Calculated properties

1. wurtzite AlN with Ca on 16.7% of the cation sites and Si on 16.7% of the cation sites, (0001) film at +2% biaxial strain, one quasi-random Al32Ca8Si8N48 cell, uniform polarization reversal through the layered hexagonal structure: r2SCAN+rVV10 (remark: this method missed its lab check; real films switch at far lower fields) theoretical intrinsic coercivity from the steepest slope of the polarization-reversal path, forward 34.0 MV/cm, ideal coercive field from the steepest point of the switching energy profile, backward 34.9 MV/cm
2. amorphous Ga-Zn mixed oxide with a molar Ga-to-Zn ratio of 1:2, O atom (neighbours Zn at 1.97 Å (which has 4 O), Zn at 1.97 Å (4 O), Zn at 1.98 Å (4 O), Zn at 2.25 Å (4 O); 2.31 Å from the defect) at an O vacancy (charge 0; the missing O was bonded to 4 Zn; nearest metals Zn at 1.7 Å, Zn at 1.8 Å, Zn at 2.0 Å, Zn at 3.1 Å and Zn at 3.3 Å): r2SCAN (remark: not checked against measurements; a learned potential made the glass; with the core hole its sign may differ) initial-state O 1s core-level binding energy shift relative to the O average in the defect-free film -0.24 eV, initial-state O 1s core-level binding energy shift relative to the same atom in the defect-free structure 0.54 eV
3. interstitial hydrogen near the interface between amorphous Y2O3 and the underlying amorphous SiO2, 5.0 Å into the amorphous Y2O3 from interface 1, bonded to 1 O at charge +2, bonded to 3 Y at charge -1: HSE06 (remark: one site in one model; shallow levels aren't counted; includes a wider rearrangement of the stack; probably a metastable form; its depth differs with its charge) stable defect charge at EF − EV = 0, with EV that of a-Y2O3 2 e, stable charge q with the Fermi energy at the amorphous Y2O3 conduction-band edge -1 e
4. amorphous In-Zn mixed oxide with a molar In-to-Zn ratio of 1:1, In atom (with a share of the trapped electrons; neighbours O at 2.14, 2.15 and 2.21 Å; nearest metal Zn at 2.75 Å; 3.14 Å from the defect) at interstitial H (charge -1; as a hydroxyl; nearest metals Zn at 2.5 Å, Zn at 2.7 Å, In at 2.8 Å, In at 2.8 Å and In at 3.0 Å): LAK on r2SCAN geometries (remark: such values missed their lab check, which had only other elements; a learned potential made the glass; it may ionize in a larger cell; metals trap two of the electrons, and in HSE06 such forms are almost never as stable as charge +1) ¹¹⁵In C_Q 308 MHz, quadrupolar asymmetry parameter ηQ 0.83